Simulation summary

HSE predicts that Ba2Ca2Hg4BiSb3 (Cm) has a computed band gap of 0.00 eV. r²SCAN gives Zr2Pt3 (Cmcm) a density of 14.17 g/cm³, a mean distance to the nearest neighbour of 2.774 Å, a lattice constant a of 14.74 Å, a lattice constant b of 4.971 Å, a lattice constant c of 4.911 Å and a mean distance from the Zr site to its 12 nearest neighbours of 2.991 Å.